First-principles data

crystal & space group & system & method & remark & effective mass of electrons [mₑ] \\
\hline
Zr$_{2}$HfTiO$_{8}$ (zirconium hafnium titanium oxide) & Immm & (001) in-plane biaxial strain of +1.6%, no out-of-plane cell relaxation & GGA-PBEsol & doubtful & 1.31 \\
Li$_{2}$TaNbO$_{6}$ (lithium tantalum niobium oxide) & C2 & (100) plane strained biaxially by +1% & GGA-PBEsol & doubtful & 2.29 \\